DFT results

formula; space group; system; method; remark; result
tetragonal CsAgCl2(100) surface; -; 12.4 Å thick film; mBEEF; doubtful: it includes the strain energy of another functional's geometry; surface energy 0.18 J/m²
MoN; P3m1, #156; vanadium atom occupying a Mo lattice site, sublattice concentration 1/18; r²SCAN+SOC; -; density of states within about 0.4 eV of the Fermi level 0.540 states/eV per atom
CdGa2O4; P-42m, #111; Zn atom occupying a Ga lattice site, sublattice concentration 1/8; r²SCAN; -; "net spin moment of the cell 1 μB; largest spin moment on one atom 0.157 μB"
cubic perovskite SrSiO3; -; Zr atom occupying a Sr lattice site, sublattice concentration 1/8; PBEsol; -; "lattice constant a 3.657 Å; mean distance from the doped site to its 12 nearest neighbours 2.540 Å; change in volume per atom 0.448 %"
HfNbSe3Te; Pm; -; r²SCAN+rVV10; -; formation energy -1.08 eV per atom
SrNi6P2; P4/mmm; neutral Ni-on-P antisite, 36-atom cell; r²SCAN; doubtful; net spin moment of the cell 7.938 μB
Bi6O8ICl; I4/mmm, #139; -; MS1; -; mean electron effective mass 0.28 electron masses
TaW2SnS8; -; P atom occupying a S lattice site (next to 3 W) in a sheet, sublattice concentration 1/32; r²SCAN; -; substitution energy 1.59 eV
Y8BiTe4Se3; R-3m, #166; neutral native Se interstitial, 32-site supercell, all Δμ = 0 relative to the elemental phases; BEEF-vdW; doubtful: it includes the strain energy of another functional's geometry; formation energy 0.98 eV
Cd5ZnO6(010) surface; C2/m, #12; 14.7 Å thick film; HSE06; -; electron affinity 4.53 eV
Y2Hf2N3(001) surface; C2/m, #12; 16.4 Å thick film; EV93; -; work function 3.36 eV
BaAl2S4; -; slab model of the (100) surface, about 8 Å thick, orientation given in the ordered crystal's axes, with tellurium in place of the outermost sulfur; r²SCAN; -; ionization potential 6.06 eV
AgSn2Bi(001) surface; P21/m, #11; 11.1 Å thick film; HSE06; doubtful: it includes the strain energy of another functional's geometry; surface energy 0.35 J/m²
Au4In3Sn3Sb2; Cm, #8; neutral Sb-on-Au antisite (next to 5 In and 3 Sb), 36-site supercell, all Δμ = 0 relative to the elemental phases; HSE06; doubtful: it includes the strain energy of another functional's geometry; formation energy 1.36 eV
Ba4TeI4(010) surface; C2/m, #12; 7.3 Å thick film; r²SCAN; -; surface energy 0.35 J/m²
Ti3Pt2Si3; Cmcm, #63; -; HSE06; -; density of states within about 0.4 eV of the Fermi level 0.411 states/eV per atom